Computed values

Formula & Case & Method & Remark & Result \\
\hline
the aqueous cleavage of the Si-O bond of SiF2-O in the ring SiF2O(SiH2O) (a cluster model of strained SiO2) by HF2⁻ & 3 further explicit waters, etchant at 1 mol/L, associative path & PBE0-D3(BJ)/SMD//B3LYP-D4 & this method missed its lab check; no saddle was found, so a constrained structure stands in for it & free energy of the Si–O bond-forming transition state TS1 relative to the isolated reactants at 25 °C 32.3 kJ mol⁻¹ \\
the aqueous cleavage of the Al-O bond of Al(OH)2(H2O)-OAl(OH)2(H2O) (a cluster model of Al2O3) by HO2⁻ (keeping its O-O bond) & 3 further explicit waters, etchant at 1 mol/L, a path on which the metal first binds the new group & ωB97M-V/C-PCM//B3LYP-D4 & this method missed its lab check; in ωB97M-V/SMD it lies below a neighboring minimum, so is no barrier from that side; includes the metal's uptake of water; the metal may hold too few waters; forms with a further bridge, which can be much lower, were left out & free energy of the Al–O bond-forming transition state TS1 relative to the isolated reactants at 25 °C -47.1 kJ mol⁻¹; ΔG(TS2, 2 H transfers) vs. separated reactants at 25 °C -46.0 kJ mol⁻¹ \\
the aqueous oxidation of the Ge-Ge bond of Ge(GeH3)(OH)2-GeH3 (a cluster model of germanium) by peracetic acid with HF & 3 further explicit waters, etchant at 1 mol/L, its parts already together, multistep oxidation & ωB97M-V/C-PCM//B3LYP-D4 & this method missed its lab check; no saddle was found, so a constrained structure stands in for it & free energy of the Ge–O bond-forming transition state TS1 relative to the isolated reactants at 25 °C 75.4 kJ mol⁻¹ \\
zinc–oxygen bond breaking in Zn(OH)(H$_{2}$O)$_{2}$–OZn(OH)(H$_{2}$O)$_{2}$ on reaction with H$_{3}$PO$_{4}$ in water (cluster model of an oxide of indium, gallium, zinc or tin, for example IGZO or ITO) & explicit solvation by 3 further H2O, 1 mol dm⁻³ etchant, mechanism in which the metal first coordinates the new ligand & r2SCAN-D4/SMD//B3LYP-D4 & this method missed its lab check; in ωB97M-V/SMD it lies below a neighboring minimum, so is no barrier from that side; includes the metal's uptake of water; the metal may hold too few waters; forms with a further bridge, which can be much lower, were left out & free energy of the Zn–O bond-forming transition state TS1 relative to the isolated reactants at 25 °C -68.9 kJ mol⁻¹ \\
aqueous oxidation of the Si-Si bond of Si(SiH3)(OH)2-SiH3 (a cluster model of silicon) by H2O2 with H3O⁺ & 3 extra waters included explicitly, relative to the preassociated etchant at 1 M, multistep oxidation path & LC-ωPBE-D3(BJ)/SMD//B3LYP-D4 & this method missed its lab check; in ωB97M-V/SMD it lies below a neighboring minimum, so is no barrier from that side & G$_{rel}$ of the Si–O bond-forming, H-transfer transition state TS1 (25 °C, zero at separated reactants) 39.1 kJ mol⁻¹ \\
aqueous cleavage of the Si-Si bond of Si(OH)-Si at a corner of a ten-atom cage cut from silicon and capped with H, as on a (111) face (a cluster model of silicon) by water & associative pathway in pure water, 3 extra explicit H2O & ωB97M-V/C-PCM//B3LYP-D4 & this method missed its lab check; the vibrations don't confirm a saddle & G$_{rel}$ of the Si–O bond-forming, H-transfer transition state TS1 (25 °C, zero at separated reactants) 106.5 kJ mol⁻¹ \\
OH⁻ attack on an In(OH)$_{2}$(H$_{2}$O)-AsH$_{2}$ cluster representing InAs with In–As bond rupture in aqueous medium & 3 more waters included explicitly, 1 mol dm⁻³ etchant, proceeds by hydrolysis & r2SCAN-D4/SMD//B3LYP-D4 & this method missed its lab check; no saddle was found, so a constrained structure stands in for it; includes the metal's uptake of water; the metal may hold too few waters & Gibbs energy of the first transition state relative to the separated reactants (In-As breaks, 25 °C) 64.7 kJ/mol \\
Ge(SiH$_{3}$)$_{2}$(OH)-H + HO$_{2}$⁻ reaction (Ge-H oxidation in water, cluster model of SiGe) & multistep oxidation in 1 M etchant with 3 extra explicit solvent waters & ωB97M-V/C-PCM//B3LYP-D4 & this method missed its lab check; no saddle was found, so a constrained structure stands in for it & free energy of the Ge–O bond-forming transition state TS1 relative to the isolated reactants at 25 °C 28.0 kJ mol⁻¹ \\